Simulation summary

Compound  Case  Functional  Remark  Transition level above valence band of amorphous InGaZnO4 (+5/0) [eV]
V_O complex with 2 N replacing 2 neighboring O, near the a-SiO2/a-InGaZnO4 interface  depth in a-InGaZnO4 = 3.3 Å, relative to interface 1  HISS  one site in one model; the glass itself may hold the carrier; includes a wider rearrangement of the stack; an unsure charge correction; the same calculation in HSE06 missed its lab check  2.72